Simulation summary

MnScInF6 (P312) by r²SCAN+U -> rms displacement at 298 K (Mn, c) 0.194 Å, rms displacement at 298 K (Mn, perpendicular to c) 0.125 Å, rms displacement at 298 K (Sc, c) 0.173 Å, rms displacement at 298 K (Sc, perpendicular to c) 0.123 Å, rms displacement at 298 K (In, c) 0.196 Å, rms displacement at 298 K (In, perpendicular to c) 0.201 Å
CuAuIn<sub>2</sub>S<sub>4</sub> (Fmm2) by r2SCAN -> rms displacement at 298 K (Cu, a) 0.150 Å, rms displacement at 298 K (Cu, b) 0.138 Å, rms displacement at 298 K (Cu, c) 0.139 Å, rms displacement at 298 K (Au, a) 0.115 Å, rms displacement at 298 K (Au, b) 0.146 Å, rms displacement at 298 K (Au, c) 0.144 Å
CdZnS2 (Cm) by r2SCAN -> rms displacement at 298 K (Cd, a) 0.126 Å, rms displacement at 298 K (Cd, b) 0.125 Å, rms displacement at 298 K (Cd, c) 0.121 Å, rms displacement at 298 K (Zn, a) 0.110 Å, rms displacement at 298 K (Zn, b) 0.114 Å, rms displacement at 298 K (Zn, c) 0.114 Å
AgCd<sub>2</sub>AlO<sub>4</sub> (I-42m) by r2SCAN -> rms displacement at 298 K (Ag, c) 0.272 Å, rms displacement at 298 K (Ag, perpendicular to c) 0.138 Å, rms displacement at 298 K (Cd, c) 0.133 Å, rms displacement at 298 K (Cd, perpendicular to c) 0.109 Å, rms displacement at 298 K (Al, c) 0.100 Å, rms displacement at 298 K (Al, perpendicular to c) 0.092 Å
BaCoRhO<sub>6</sub> (P1) by r²SCAN+U -> rms displacement at 298 K (Rh, a) 0.068 Å, rms displacement at 298 K (Rh, b) 0.067 Å, rms displacement at 298 K (Rh, c) 0.083 Å, rms displacement at 298 K (O, a) 0.097 Å, rms displacement at 298 K (O, b) 0.096 Å, rms displacement at 298 K (O, c) 0.106 Å
BiCrSbO<sub>6</sub> (P4<sub>2</sub>nm) by r²SCAN+U -> rms displacement at 298 K (Bi, c) 0.054 Å, rms displacement at 298 K (Bi, perpendicular to c) 0.071 Å, rms displacement at 298 K (Cr, c) 0.053 Å, rms displacement at 298 K (Cr, perpendicular to c) 0.062 Å, rms displacement at 298 K (Sb, c) 0.049 Å, rms displacement at 298 K (Sb, perpendicular to c) 0.059 Å
SrCa<sub>2</sub>WO<sub>6</sub> (R3) by r2SCAN -> rms displacement at 298 K (Sr, c) 0.091 Å, rms displacement at 298 K (Sr, perpendicular to c) 0.087 Å, rms displacement at 298 K (Ca, c) 0.092 Å, rms displacement at 298 K (Ca, perpendicular to c) 0.084 Å, rms displacement at 298 K (W, c) 0.071 Å, rms displacement at 298 K (W, perpendicular to c) 0.063 Å
KH3PO3F (P21/c) by r2SCAN -> rms displacement at 298 K (P, a) 0.133 Å, rms displacement at 298 K (P, b) 0.160 Å, rms displacement at 298 K (P, c) 0.150 Å, rms displacement at 298 K (O, a) 0.155 Å, rms displacement at 298 K (O, b) 0.194 Å, rms displacement at 298 K (O, c) 0.168 Å
Rb<sub>2</sub>TiF<sub>6</sub> (P6<sub>3</sub>mc) by r2SCAN -> rms displacement at 298 K (Rb, c) 0.150 Å, rms displacement at 298 K (Rb, perpendicular to c) 0.142 Å, rms displacement at 298 K (Ti, c) 0.126 Å, rms displacement at 298 K (Ti, perpendicular to c) 0.116 Å, rms displacement at 298 K (F, c) 0.167 Å, rms displacement at 298 K (F, perpendicular to c) 0.161 Å
SrNi<sub>2</sub>F<sub>8</sub> (C2) by r²SCAN+U -> rms displacement at 298 K (F, a) 0.111 Å, rms displacement at 298 K (F, b) 0.116 Å, rms displacement at 298 K (F, c) 0.108 Å
SrAg2GeS4 (I222) by r2SCAN -> rms displacement at 298 K (Ge, a) 0.092 Å, rms displacement at 298 K (Ge, b) 0.101 Å, rms displacement at 298 K (Ge, c) 0.101 Å, rms displacement at 298 K (S, a) 0.108 Å, rms displacement at 298 K (S, b) 0.114 Å, rms displacement at 298 K (S, c) 0.123 Å
Zn5Te4S (Imm2) by r²SCAN+rVV10 -> rms displacement at 298 K (S, a) 0.100 Å, rms displacement at 298 K (S, b) 0.099 Å, rms displacement at 298 K (S, c) 0.102 Å
Cu<sub>2</sub>ZnSiTeS<sub>3</sub> (Cm) by r2SCAN -> rms displacement at 298 K (Si, a) 0.083 Å, rms displacement at 298 K (Si, b) 0.086 Å, rms displacement at 298 K (Si, c) 0.084 Å, rms displacement at 298 K (Te, a) 0.087 Å, rms displacement at 298 K (Te, b) 0.096 Å, rms displacement at 298 K (Te, c) 0.092 Å
ZnIn2Te2S2 (P1) by r²SCAN+rVV10 -> rms displacement at 298 K (Zn, a) 0.126 Å, rms displacement at 298 K (Zn, b) 0.122 Å, rms displacement at 298 K (Zn, c) 0.121 Å, rms displacement at 298 K (In, a) 0.124 Å, rms displacement at 298 K (In, b) 0.119 Å, rms displacement at 298 K (In, c) 0.113 Å
MgTaNbO<sub>6</sub> (P2<sub>1</sub>2<sub>1</sub>2) by r2SCAN -> rms displacement at 298 K (Nb, a) 0.056 Å, rms displacement at 298 K (Nb, b) 0.059 Å, rms displacement at 298 K (Nb, c) 0.059 Å, rms displacement at 298 K (O, a) 0.072 Å, rms displacement at 298 K (O, b) 0.075 Å, rms displacement at 298 K (O, c) 0.075 Å
ZnZrNb<sub>2</sub>O<sub>8</sub> (P2) by r2SCAN -> rms displacement at 298 K (Nb, a) 0.069 Å, rms displacement at 298 K (Nb, b) 0.066 Å, rms displacement at 298 K (Nb, c) 0.061 Å, rms displacement at 298 K (O, a) 0.081 Å, rms displacement at 298 K (O, b) 0.082 Å, rms displacement at 298 K (O, c) 0.080 Å
Mg<sub>2</sub>CdZn<sub>2</sub>Se<sub>5</sub> (Imm2) by r²SCAN+rVV10 -> rms displacement at 298 K (Zn, a) 0.124 Å, rms displacement at 298 K (Zn, b) 0.120 Å, rms displacement at 298 K (Zn, c) 0.128 Å, rms displacement at 298 K (Se, a) 0.112 Å, rms displacement at 298 K (Se, b) 0.110 Å, rms displacement at 298 K (Se, c) 0.114 Å
Mg<sub>2</sub>HgSe<sub>3</sub> (Cc) by r²SCAN+rVV10 -> rms displacement at 298 K (Se, a) 0.127 Å, rms displacement at 298 K (Se, b) 0.126 Å, rms displacement at 298 K (Se, c) 0.128 Å
Bi2MgMnO6 (R3) by r²SCAN+U -> rms displacement at 298 K (O, c) 0.081 Å, rms displacement at 298 K (O, perpendicular to c) 0.084 Å
Cu2ZnSiSe2S2 (Fmm2) by r2SCAN -> rms displacement at 298 K (S, a) 0.087 Å, rms displacement at 298 K (S, b) 0.094 Å, rms displacement at 298 K (S, c) 0.090 Å
SrCrAsO<sub>6</sub> (P312) by r²SCAN+U -> rms displacement at 298 K (Sr, c) 0.076 Å, rms displacement at 298 K (Sr, perpendicular to c) 0.098 Å, rms displacement at 298 K (Cr, c) 0.084 Å, rms displacement at 298 K (Cr, perpendicular to c) 0.066 Å, rms displacement at 298 K (As, c) 0.084 Å, rms displacement at 298 K (As, perpendicular to c) 0.065 Å
InPSe3S (P1) by r²SCAN+rVV10 -> rms displacement at 298 K (In, a) 0.115 Å, rms displacement at 298 K (In, b) 0.117 Å, rms displacement at 298 K (In, c) 0.121 Å, rms displacement at 298 K (P, a) 0.106 Å, rms displacement at 298 K (P, b) 0.108 Å, rms displacement at 298 K (P, c) 0.104 Å
Sr2ScGaSe5 (Cmc21) by r²SCAN+rVV10 -> rms displacement at 298 K (Sr, a) 0.090 Å, rms displacement at 298 K (Sr, b) 0.118 Å, rms displacement at 298 K (Sr, c) 0.114 Å, rms displacement at 298 K (Sc, a) 0.090 Å, rms displacement at 298 K (Sc, b) 0.099 Å, rms displacement at 298 K (Sc, c) 0.098 Å
SrWN<sub>3</sub> (P1) by r2SCAN -> rms displacement at 298 K (N, a) 0.078 Å, rms displacement at 298 K (N, b) 0.089 Å, rms displacement at 298 K (N, c) 0.086 Å